ωB97M-V//r²SCAN+rVV10 gives the reaction Mn* + 2 Cl* + H(Me2amd)(g) → Mn vacancy + MnCl(Me2amd)(g) + HCl(g) (Me2amd = N,N'-dimethylacetamidinate) at a top Mn atom (originally bonded to 5 Cl) on (10$\bar{1}$4) MnCl$_2$ surface (1.58 nm² cell) (remark: r2SCAN+rVV10 missed its lab check on which materials etch) an overall energy of reaction per atom etched of 3.43 eV.
RPBE//r²SCAN+rVV10 predicts that the reaction Li* + F* + en(g) → Li vacancy + LiF(en)(g) (en = ethylenediamine) at a top Li atom (originally bonded to 5 F) on (100) LiF surface (1.18 nm² cell) (remark: not checked against measurements) has an overall energy of reaction per atom etched of 2.14 eV.
HSE06-D3(BJ)//r²SCAN+rVV10 gives the etch reaction BaF2(s) + 2 HI(g) → BaI2(g) + 2 HF(g) of BaF$_2$(s) (Fm-3m) (remark: only r2SCAN+rVV10 has a lab check's verdict) an overall energy of reaction per atom etched of 3.11 eV.
r²SCAN+rVV10 gives the etch reaction AgCl(s) + CH3OH(g) → Ag(OCH3)(g) + HCl(g) of AgCl(s) (Fm-3m) an overall energy of reaction per atom etched of 4.04 eV.
ωB97M-V//r²SCAN+rVV10 gives the reaction Zn* + 2 F* + SiCl4(g) → Zn vacancy + ZnFCl(g) + SiFCl3(g) at a top Zn atom (originally bonded to 5 F) on (101) ZnF$_2$ surface (1.32 nm² cell) (remark: r2SCAN+rVV10 missed its lab check on which materials etch) an overall energy of reaction per atom etched of 2.40 eV.
RPBE//r²SCAN+rVV10 gives the reaction Hf* + 4 F* + Si(CH3)3(OCH3)(g) → HfF3(OCH3)(g) + SiF(CH3)3(g) at the added Hf atom (originally bonded to 6 F) on HfF$_4$(100) with a single extra HfF$_4$ formula unit (1.52 nm² cell) (remark: r2SCAN+rVV10 missed its lab check on which materials etch) an overall energy of reaction per atom etched of -0.32 eV.
rev-vdW-DF2//r²SCAN+rVV10 gives the reaction Hf* + 4 F* + 3 SiH4(g) → Hf vacancy + HfH3F(g) + 3 SiH3F(g) at a top Hf atom (originally bonded to 6 F) on a-HfOF$_2$ (1.39 nm² cell) (remark: r2SCAN+rVV10 missed its lab check on which materials etch; one site of one small amorphous model) an overall energy of reaction per atom etched of 5.78 eV.
HSE06-D3(BJ)//r²SCAN+rVV10 predicts that the reaction Sn* + 4 F* + 4 HI(g) → Sn vacancy + SnI4(g) + 4 HF(g) at a top Sn atom (originally bonded to 5 O and 1 F) on fluorinated rutile SnO2(110), with 9.3 F per nm² (1.29 nm² cell) (remark: r2SCAN+rVV10 missed its lab check on which materials etch; sensitive to the slab's thickness) has an overall energy of reaction per atom etched of 2.60 eV.